DFT results

formula  symmetry  theory  transition temperature Ttr for the first symmetry change of the mean structure (MD, DFT-corrected interatomic potential) [K]
AlCrF6  Fm-3m  PET-OMat corrected by r2SCAN, by heating in classical dynamics  75